Calculated properties

PET-MAD-S 1.6 (machine-learned potential) run on tetragonal La2Pd2In [P4/mbm, #127], La_Pd[0] defect, vs. pure elements, 30 atoms/cell finished: formation energy = 2.43 eV
rVV10 run on monoclinic HfTeSe4 [C2/m, #12], V_Te[0] defect, vs. pure elements, 36 atoms/cell (remark: doubtful: the cell, or its vacuum, may be too small for this result) finished: formation energy = 1.14 eV
PET-MAD-S 1.6 (machine-learned potential) run on tetragonal Ba2SrPd4Sn3 [P-4m2, #115], Pd_Sn[0] defect (4-fold site), vs. pure elements, 30 atoms/cell finished: formation energy = 1.19 eV
hybrid DFT (HSE06) run on orthorhombic ZrMoSi4C6 [Pmm2, #25], V_Si[0] defect (site 2 of 4), vs. pure elements, 48 atoms/cell (remark: doubtful: it includes the strain energy of another functional's geometry) finished: formation energy = 6.09 eV
PET-OMat-S (machine-learned potential) run on Sc3HfPt12 [P4/mmm], neutral Pt-on-Sc antisite (site 2 of 2), 32-atom cell, from the pure elements finished: formation energy = 4.36 eV
DFT (PBEsol) run on triclinic La6As2P3Se [P-1, #2], As_P[0] defect (site 2 of 2), vs. pure elements, 36 atoms/cell finished: formation energy = 0.09 eV
hybrid DFT (HSE06) run on rhombohedral In3AlAs4 [R-3m, #166], V_As[0] defect (next to 3 Al and 3 In), vs. pure elements, 32 atoms/cell (remark: doubtful: it includes the strain energy of another functional's geometry) finished: formation energy = 0.18 eV
PET-OMat-S (machine-learned potential) run on TiSi7C8 [Cm], neutral Ti interstitial, 64-atom cell, from the pure elements finished: formation energy = 2.88 eV